DFT results

Q: What does HSE06 on r²SCAN geometries give for a Ga atom (bonded to 4 O; 3.78 Å from the defect) at interstitial H (charge +1; as a hydroxyl; nearest metals In at 2.5 Å, In at 2.6 Å, In at 2.7 Å, Zn at 2.9 Å and Ga at 3.2 Å) in low-density amorphous InGaZnO4 (4.75 g/cm³) (remark: such values missed their lab check; a learned potential made the glass; the sign means little, as η is near 1)?
A: The quadrupole coupling C_Q of ⁷¹Ga is 19.3 MHz.

Task: estimate the DFT-r2SCAN result for a Ga atom (bonded to 4 O; 3.59 Å from the defect) at an O vacancy holding one H (charge -1; as H on metal; the missing O was bonded to 3 Ga; nearest metals Ga at 1.1 Å, Ga at 1.6 Å, Ga at 2.5 Å, Ga at 3.1 Å and Ga at 3.4 Å) in amorphous Ga2O3 (remark: such values missed their lab check; a learned potential made the glass; metals trap two of the electrons, and in HSE06 such forms are almost never as stable as charge +1).
Answer: quadrupole coupling C_Q of ⁷¹Ga 16.6 MHz and field-gradient asymmetry η 0.45